Simulation summary

[PBEsol] γ′-trinickel aluminide(111) surface in #221, slab thickness = 6.1 Å: γ_surf = 2.19 J/m2